Calculated properties

compound, case, method, ionization energy [eV]
spinel FeSc₂S₄(111) slab, "top layer half a layer of Sc, then Fe, from the bulk band edges", r2SCAN, 4.2